Simulation summary

r²SCAN+rVV10 run on 2H-NbSe2 finished: vibrational free energy (50 K) = 32 meV/atom, vibrational free energy (100 K) = 29 meV/atom, vibrational free energy (200 K) = 11 meV/atom, vibrational free energy (298 K) = -17 meV/atom, vibrational free energy (600 K) = -147 meV/atom, vibrational free energy (1000 K) = -378 meV/atom